compound	system	method	remark	result
amorphous indium gallium zinc oxide with an atomic ratio of In:Ga:Zn = 1:3:6	O atom (bonded to 1 Ga and 3 Zn; to 1 Ga and 2 Zn without the defect; 3.35 Å from the defect) at interstitial H (charge +1; as a hydroxyl; nearest metals Zn at 2.3 Å, Zn at 2.4 Å, Zn at 2.5 Å, Zn at 2.6 Å and In at 2.8 Å)	HSE06 on r2SCAN geometries	such values missed their lab check; a learned potential made the glass; includes a lasting rearrangement of the glass	NQCC C_Q for ¹⁷O 2.62 MHz
amorphous indium gallium oxide with an atomic In:Ga ratio of 2:1	O atom (bonded to 3 In and 1 Ga; 3.17 Å from the defect) at an O vacancy (charge 0; the missing O was bonded to 2 In and 1 Ga; nearest metals Ga at 1.5 Å, In at 1.9 Å, In at 2.4 Å, In at 3.2 Å and Ga at 3.3 Å)	r²SCAN	such values missed their lab check; a learned potential made the glass	NQCC C_Q for ¹⁷O 1.75 MHz; η (EFG) 0.60
amorphous indium zinc oxide with an atomic In:Zn ratio of 1:1	O atom (bonded to 2 In and 2 Zn; 1.60 Å from the defect) at an O vacancy holding two H (charge +2; as one H on metal and a hydroxyl; the missing O was bonded to 3 In and 1 Zn; nearest metals Zn at 1.8 Å, In at 2.2 Å, In at 2.3 Å, In at 2.8 Å and In at 3.0 Å)	r²SCAN	such values missed their lab check; a learned potential made the glass	NQCC C_Q for ¹⁷O 1.88 MHz; η (EFG) 0.88
amorphous indium gallium oxide with an atomic In:Ga ratio of 1:2	O atom (bonded to 1 In and 2 Ga; 3.15 Å from the defect) at an O vacancy (charge +2; the missing O was bonded to 1 In and 2 Ga; nearest metals In at 2.1 Å, Ga at 2.2 Å, Ga at 2.4 Å, Ga at 3.0 Å and Ga at 3.7 Å)	HSE06 on r2SCAN geometries	such values missed their lab check; a learned potential made the glass; includes a lasting rearrangement of the glass	NQCC C_Q for ¹⁷O 5.08 MHz
amorphous indium gallium zinc oxide with an atomic ratio of In:Ga:Zn = 10:1:1	O atom (bonded to 2 In and 1 Ga at 1.82 to 2.14 Å), pristine structure from quench run 7	LAK on r2SCAN geometries	such values missed their lab check; a learned potential made the glass	NQCC C_Q for ¹⁷O -4.82 MHz
amorphous gallium zinc oxide with an atomic Ga:Zn ratio of 2:1	O atom (bonded to 3 Ga; 3.71 Å from the defect) at interstitial H (charge +1; as a hydroxyl; nearest metals Ga at 2.4 Å, Zn at 2.5 Å, Ga at 2.5 Å, Ga at 2.6 Å and Zn at 3.3 Å)	HSE06 on r2SCAN geometries	such values missed their lab check; a learned potential made the glass	NQCC C_Q for ¹⁷O 5.95 MHz
amorphous In-Ga-Zn oxide (In:Ga:Zn = 2:3:1)	O atom (bonded to 3 Ga; 2.81 Å from the defect) at interstitial H (charge -1; as a hydroxyl; nearest metals Zn at 2.4 Å, Zn at 2.5 Å, In at 2.6 Å, Ga at 2.9 Å and Ga at 3.3 Å)	HSE06 on r2SCAN geometries	such values missed their lab check; a learned potential made the glass; metals trap two of the electrons, and in HSE06 such forms are almost never as stable as charge +1; includes a lasting rearrangement of the glass	NQCC C_Q for ¹⁷O 5.36 MHz
Ga<sub>2</sub>O<sub>3</sub> in the amorphous state	O atom (bonded to 3 Ga; 2.92 Å from the defect) at an O vacancy holding one H (charge -1; as H on metal; the missing O was bonded to 3 Ga; nearest metals Ga at 1.6 Å, Ga at 1.9 Å, Ga at 2.1 Å, Ga at 3.2 Å and Ga at 3.4 Å)	LAK on r2SCAN geometries	such values missed their lab check; a learned potential made the glass; metals trap two of the electrons	NQCC C_Q for ¹⁷O 4.76 MHz
amorphous gallium zinc oxide with an atomic Ga:Zn ratio of 1:1	O atom (bonded to 2 Ga and 1 Zn; 2.45 Å from the defect) at an O vacancy holding one H (charge +1; as H on metal; the missing O was bonded to 2 Ga and 1 Zn; nearest metals Ga at 1.8 Å, Ga at 1.9 Å, Zn at 2.6 Å, Zn at 2.9 Å and Ga at 3.3 Å)	HSE06 on r2SCAN geometries	such values missed their lab check; a learned potential made the glass	NQCC C_Q for ¹⁷O 5.38 MHz
amorphous indium gallium oxide with an atomic In:Ga ratio of 1:1	O atom (bonded to 3 In; 2.99 Å from the defect) at interstitial H (charge +1; as a hydroxyl; nearest metals In at 2.5 Å, Ga at 2.7 Å, In at 2.7 Å, In at 2.8 Å and Ga at 2.9 Å)	HSE06 on r2SCAN geometries	such values missed their lab check; a learned potential made the glass	NQCC C_Q for ¹⁷O 4.67 MHz
In<sub>2</sub>O<sub>3</sub> in the amorphous state	O atom (bonded to 4 In at 2.12 to 2.42 Å), pristine structure from quench run 6	r2SCAN with semicore states	such values missed their lab check; a learned potential made the glass	NQCC C_Q for ¹⁷O 1.65 MHz
amorphous indium gallium zinc oxide with an atomic ratio of In:Ga:Zn = 1:1:2	O atom (bonded to 1 Ga and 3 Zn; 2.88 Å from the defect) at an O vacancy with one H 2.2 Å away (charge -1; as H on metal; the missing O was bonded to 2 Ga and 1 Zn; the metals nearest to the vacant site are Ga at 1.6 Å, Zn at 1.7 Å, Ga at 2.7 Å, Zn at 3.1 Å and Zn at 3.2 Å)	r²SCAN	such values missed their lab check; a learned potential made the glass; metals trap two of the electrons, and in HSE06 such forms are almost never as stable as charge +1; includes a lasting rearrangement of the glass	NQCC C_Q for ¹⁷O -2.94 MHz; η (EFG) 0.54